Computed values

| Formula | Symmetry | Case | Theory | Remark | Result |
|---|---|---|---|---|---|
| wurtzite GaN | P63mc | Fe on Ga's site next to P on N's site, in its lowest form at each charge | HSE06 | not checked against measurements | lowest principal value of the elastic dipole (positive if it expands the crystal) (charge 0) 16.7 eV; middle principal value of the elastic dipole (positive if it expands the crystal) (charge 0) 19.0 eV; highest principal value of the elastic dipole (positive if it expands the crystal) (charge 0) 19.0 eV |
| zinc-blende Si₀.₅Ge₀.₅ | - | H at an interstitial site next to O at an interstitial site, atomically ordered alloy, net magnetization 1 μB/cell (q = 0), 0 μB/cell (q = -1) | HSE06 | one charge is never the lowest (negative U) | mass-weighted displacement ΔQ between the charge states (0/-1) 3.67 amu^½ Å; largest displacement of an atom between the charge states (0/-1) 0.34 Å |
| the reaction Ni(CH2CHCH2)(Cp)* → Ni(CH2CHCH2)* + (Cp)* on Ni/Si-terminated NiSi(111) precovered with 5.2 Cl per nm² | - | 1.16 nm² cell | r2SCAN+rVV10//rev-vdW-DF2 | the same calculation in rev-vdW-DF2 missed its lab check on clean surfaces' barriers; the saddle has no imaginary mode on a rigid slab; the layer rearranges into a higher form than its reference, and a lower one may exist; the search may have missed a lower arrangement of the layer; the clean surface was searched harder than the layer; DFT didn't follow the whole path; it binds differently on the clean surface; the clean surface's value is doubtful | energy of the transition state less that on the clean surface, both relative to the gas 1.58 eV |
| Zn₂SnO₄ (P₄₁₂₂) with Cl at 1.56% of the O positions and a dopant density of 7.7×10^20 cm^-3 | - | periodic array of neutral dopants, site beside 3 Zn and 1 Sn, at the undoped r2SCAN lattice, no spin-orbit coupling | LAK on r2SCAN geometries | the same calculation in HSE06 missed its lab check | optical effective mass along c (undoped host with as many electrons in rigid bands) 0.403 m_e; optical effective mass perpendicular to c (undoped host with as many electrons in rigid bands) 0.398 m_e |
| Si (silicon) | - | substitutional Sn next to substitutional Zn, spin-polarized, total moment 1 μB at charge state -1 and 0 μB at charge state -2 | DD-r2SCAN | such values missed their lab check | emission width at 0 K (hole capture at charge -2) 0.13 eV |
| interstitial H near the interface of Al2O3 on Si(001) | - | 3.7 Å into the Si from interface 1, the upper (001) face of Si against Al2O3, bonded to 2 Si at charge +1, bonded to 1 Si at charge -1 | HSE06 | one site in one model; its depth differs with its charge; this method missed its lab check; includes rebonding | vertical level above valence band of Si (charge 0 to +1) 0.54 eV; relaxation energy after the vertical transition (charge 0 to +1) 0.21 eV; mass-weighted displacement ΔQ between the charge states (+1/0) 6.0 amu^½ Å |
| amorphous indium gallium oxide with an atomic In:Ga ratio of 2:1 | - | O atom (bonded to 1 In and 2 Ga; 3.75 Å from the defect) at an O vacancy (charge 0; the missing O was bonded to 2 In and 1 Ga; nearest metals Ga at 1.6 Å, In at 1.9 Å, In at 2.6 Å, Ga at 3.1 Å and In at 3.6 Å) | r2SCAN | not checked against measurements; a learned potential made the glass; with the core hole its sign may differ | initial-state O 1s binding-energy shift (relative to its element's mean in the defect-free film) -0.31 eV; initial-state O 1s binding-energy shift (relative to the same atom without the defect) -0.05 eV |
| (0001)-oriented α-Al₂O₃ with a hydroxylated surface (15.3 bridging OH sites/nm²) | - | band of the skeletal bend at C bonded to three C and Ru (the lower in wavenumber of 2 such; one mode per cell) at the reacting site after the step O-H* + Ru(EtCp)2 → O-Ru(EtCp)* + EtCpH, 1.4 nm² supercell | PBEsol | such values missed their lab check in r2SCAN+rVV10; the product may have lower forms | harmonic wavenumber 577 cm-1 |